Compound & Space group & Case & Method & Remark & Result \\
\hline
free-standing ZrO2 slab (parent phase: polar orthorhombic Pca21, orientation: (101), cation layers: 6) & - & polar along c, 1×2 lateral cell, O²⁻ excess on the positive face and equal deficit on the negative face, each 1 per 74 Å² & LDA on r²SCAN+rVV10 geometries & not checked against measurements & surface energy σ (mean of both faces) 1.85 J m⁻²; energy above the bulk monoclinic (P21/c) polymorph 754.2 meV per cation; bulk energy of the parent phase with respect to monoclinic P21/c bulk 40.1 meV per cation; energy change ΔE on adding charges to the faces of the bare film, per pair (negative if exothermic) -0.643 eV; vacuum level difference between the polar faces (positive minus negative) 0.26 eV \\
a free-standing (111) film of 8 cation layers cut from monoclinic (P21/c) HfO2 & - & with 4 × (O replaced by 2 F) on each face per 49 Å² cell & PBEsol on r²SCAN+rVV10 geometries & not checked against measurements & surface energy σ (mean of both faces, relative to the crystal and free HF and H2O at 0 K) -0.64 J m⁻²; E − E_ref (ref.: bulk monoclinic P21/c with isolated HF and H2O at 0 K) -122.0 meV per cation; E_sub per substitution of 2 F for one O on the pristine slab, using HF and producing H2O (negative when energetically favoured) -1.550 eV; magnitude of the vacuum potential step across the slab 0.00 eV \\
a free-standing (010) film of 12 cation layers cut from polar orthorhombic (Pca21) Hf0.5Zr0.5O2 & - & polar axis c, Hf and Zr in alternate planes, bare & r²SCAN+rVV10 & not checked against measurements & surface energy σ (mean of both faces) 2.20 J m⁻²; energy above the bulk monoclinic (P21/c) polymorph 342.9 meV per cation; bulk energy of the parent phase with respect to monoclinic P21/c bulk 38.7 meV per cation; magnitude of the vacuum potential step across the slab 0.00 eV \\
TiSi2(010) surface & Fddd & outer planes as cut: Si/Ti/Si/Si at depths of 0.0/0.7/1.4/2.1 Å, axes: 4.8 × 8.3 × 8.5 Å & rev-vdW-DF2 & not checked against measurements & surface energy σ 2.07 J m⁻² \\